Crystal & Symmetry & System & Theory & Remark & Result \\
\hline
Zr3NO & R-3 & - & r²SCAN & - & cell parameter a 5.641 Å; lattice constant c 15.70 Å; mass density 6.993 g cm⁻³; mean distance to the closest neighbouring atom 2.251 Å; minimum atomic pair distance r$_{min}$ 2.243 Å \\
rhombohedral K$_{3}$Ag$_{3}$Sb$_{2}$ & R$\bar{3}$m & - & rev-vdW-DF2 & doubtful & direction-averaged hole mass m$_{h}$ (harmonic mean) 0.545 m0 \\
rhombohedral La$_{8}$P$_{3}$NS$_{3}$ & R$\bar{3}$m & substitutional Te on the S site (TeS), 1 in every 6 substituted & HSE & - & density of states N(E) averaged over approximately E$_{F}$ ± 0.4 eV 0.523 states/eV per atom \\
tetragonal YFe$_{2}$GeP & I4mm & - & r2SCAN+SOC & - & density of states N(E) averaged over approximately E$_{F}$ ± 0.4 eV 0.596 states/eV per atom \\